Calculated properties

Calculations on CHCCCHC* → CHCC* + CHC* on the Si-terminated C49-TiSi2(021) surface (a < c < b) with rev-vdW-DF2 yield a transition-state C–C bond length for the bond being broken of 1.84 angstrom, a magnitude of the imaginary frequency at the transition state in the rigid-slab approximation of 338 cm⁻¹, a net QTAIM charge on the adsorbate in the transition state of -3.35 e and a zero-point energy correction to the forward activation energy of -0.08 eV. Calculations on a vacancy of Si next to interstitial H in diamond cubic Si (Fd-3m) (charge 0, Cs symmetry, local vibrational mode: the 3rd highest of 3, a bend or wag of H across its bond to Si) with r2SCAN yield a harmonic wavenumber of 590 cm⁻¹ and a harmonic frequency calculated in the 64-atom host supercell with one k-point of 590 cm⁻¹.